Computed values

Crystal  Space group  System  Functional  Remark  Formation energy [eV]
trigonal ordered Ti₀.₂₅Zr₀.₇₅S₀.₂₅Se₁.₇₅  P3m1  neutral Se-site vacancy (VSe) (site 1 of 7), 36-site supercell, all Δμ = 0 relative to the elemental phases  PET-MAD-S 1.6 (machine-learned potential)  doubtful: it includes the strain energy of another functional's geometry  2.80
Cd3S2Se  P3m1  neutral Cd interstitial, 24-atom cell, from the pure elements  LAK  doubtful: it includes the strain energy of another functional's geometry  3.06
trigonal ordered Ga₀.₅Al₀.₅As  P3m1  neutral As-site vacancy (VAs) (next to 1 Al and 3 Ga), referenced to the elemental phases, 32 atoms per supercell, biaxial ε∥ = +2.4% in (0001)  PET-OMat-S (machine-learned potential)  -  3.09
triclinic ordered Ge₀.₂₅Si₀.₇₅  P1  neutral interstitial H (Hᵢ), supercell size: 24 atoms, chemical potential limit: Si-rich  PET-OMAD-S (machine-learned potential)  -  1.27
orthorhombic ordered Ge₁.₅Si₁.₅N₄  Imm2  neutral interstitial O (Oᵢ), 28-site supercell, all Δμ = 0 relative to the elemental phases  GGA-PBEsol  -  1.66
orthorhombic Ta₅Ge₃  Fmmm  neutral Ta-site vacancy (VTa) (11-fold site), supercell size: 32 atoms, chemical potential limit: Ta-rich  GGA-PBEsol  -  2.37
Au2Bi  Fd-3m  neutral Au vacancy, 24-atom cell, Bi-rich  GGA-PBE  doubtful  0.60
GeSi2N4  I-42d  neutral Si-on-Ge antisite, 28-atom cell, from the pure elements  GGA-PBEsol  doubtful: it includes the strain energy of another functional's geometry  -2.16